Simulation summary

crystal; theory; remark; result
melt-quenched amorphous AlZrOx (Al:Zr = 78:22); r2SCAN+rVV10; a learned potential made the glass; "ρ 3.825 g/cc; E 149.744 GPa; avg. CN of cations 5.069; average bond length d_avg 1.901 Å; formation energy -3.321 eV atom⁻¹"
melt-quenched amorphous HfSiNbOx (Hf:Si:Nb = 51:27:22); r2SCAN+rVV10; a learned potential made the glass; "ρ 6.242 g/cc; E 109.532 GPa; avg. CN of cations 5.479; average bond length d_avg 1.974 Å; formation energy -3.293 eV atom⁻¹"
a-Zr–Cu (62 at.% Zr and 38 at.% Cu); DFT (r2SCAN); a learned potential made the glass; ρ 7.13 g/cc
melt-quenched amorphous ZrLaHfOx (Zr:La:Hf = 76:16:8); r2SCAN+rVV10; a learned potential made the glass; ρ 5.93 g/cc
amorphous Si63Ba22Al15 oxynitride with 19% N; r2SCAN+rVV10; a learned potential made the glass; "ρ 3.380 g/cc; E 74.802 GPa; avg. CN of cations 4.810; average bond length d_avg 2.100 Å; formation energy -2.723 eV atom⁻¹"
melt-quenched amorphous tin silicon oxide (Si/(Sn+Si) = 0.26); r2SCAN+rVV10; a learned potential made the glass; "ρ 5.419 g/cc; E 101.850 GPa; avg. CN of cations 5.296; average bond length d_avg 1.978 Å; formation energy -2.001 eV atom⁻¹"
melt-quenched amorphous tin zinc indium oxide (Sn0.53Zn0.3In0.17O1.615); r2SCAN+rVV10; a learned potential made the glass; ρ 6.45 g/cc
a-Ni–Ca–W–P (67 at.% Ni, 16 at.% Ca, 5 at.% W and 12 at.% P); DFT (r2SCAN); a learned potential made the glass; ρ 6.84 g/cc